compound; symmetry; system; theory; result
Y2Fe8SiGe; Immm; -; PBEsol+DMFT; "maximum dynamically screened moment of a d shell in the paramagnetic state 1.628 μB; largest instantaneous d-electron local moment 2.260 μB"
trigonal CoNi₂In₃; P-3m1; -; PBEsol+DMFT; "maximum dynamically screened moment of a d shell in the paramagnetic state 0.487 μB; largest instantaneous d-electron local moment 1.417 μB; ratio of the quasiparticle effective mass to the band mass 1.585"
orthorhombic PdO₂F; C222₁; ε_biax = +3% in the (010) plane, all other strains zero; PBEsol+DMFT; "maximum dynamically screened moment of a d shell in the paramagnetic state 0.766 μB; largest instantaneous d-electron local moment 1.288 μB"
WCo5; Cmmm; -; PBEsol+DMFT; "maximum dynamically screened moment of a d shell in the paramagnetic state 0.387 μB; largest instantaneous d-electron local moment 1.501 μB; ratio of the quasiparticle effective mass to the band mass 1.642"
cubic manganese(II) telluride (MnTe); F-43m; under biaxial strain of -1.5% in the (111) plane; PBEsol+DMFT; "maximum dynamically screened moment of a d shell in the paramagnetic state 4.224 μB; largest instantaneous d-electron local moment 4.284 μB"
ZnMoO3; R-3; -; PBEsol+DMFT; "maximum dynamically screened moment of a d shell in the paramagnetic state 0.480 μB; largest instantaneous d-electron local moment 1.724 μB; ratio of the quasiparticle effective mass to the band mass 1.404"
monoclinic HfZrVTe₆; Cm; -; PBEsol+DMFT; "maximum dynamically screened moment of a d shell in the paramagnetic state 1.878 μB; largest instantaneous d-electron local moment 2.452 μB; ratio of the quasiparticle effective mass to the band mass 2.610"
cubic CoCu; Pm-3m; -; PBEsol+DMFT; "maximum dynamically screened moment of a d shell in the paramagnetic state 1.143 μB; largest instantaneous d-electron local moment 1.673 μB; ratio of the quasiparticle effective mass to the band mass 3.098"
orthorhombic cobalt monoboride (CoB); Pnma; under biaxial strain of -0.75% in the (100) plane; PBEsol+DMFT; "maximum dynamically screened moment of a d shell in the paramagnetic state 0.057 μB; largest instantaneous d-electron local moment 1.403 μB; ratio of the quasiparticle effective mass to the band mass 1.281"
tetragonal FeRuAg₂O₈; I-4; -; PBEsol+DMFT; "maximum dynamically screened moment of a d shell in the paramagnetic state 1.085 μB; largest instantaneous d-electron local moment 2.002 μB"
cubic CrFe₄Rh; F-43m; ε_biax = +2.25% in the (001) plane, all other strains zero; PBEsol+DMFT; "maximum dynamically screened moment of a d shell in the paramagnetic state 2.388 μB; largest instantaneous d-electron local moment 3.118 μB; ratio of the quasiparticle effective mass to the band mass 3.513"
tetragonal Mn₂Ir₄InAl; P4/mmm; -; PBEsol+DMFT; "maximum dynamically screened moment of a d shell in the paramagnetic state 3.869 μB; largest instantaneous d-electron local moment 3.983 μB"